1. cyclic C(CH3)(NCH3)N(CH3)SiH adsorbed on the Ir(111) surface: rev-vdW-DF2 (remark: a bond is so stretched that an adsorbate may be little more than its pieces; some starts fell apart, so it may be short-lived) shortest N–Ir bond length between adsorbate and surface 1.97 Å, shortest C–Ir bond length between adsorbate and surface 2.27 Å, shortest Si–Ir bond length between adsorbate and surface 2.23 Å, maximum C–N bond distance in the adsorbate 1.52 Å, length of the C–C bond in the adsorbed state 1.53 Å, d(Si–H) in the adsorbate 1.50 Å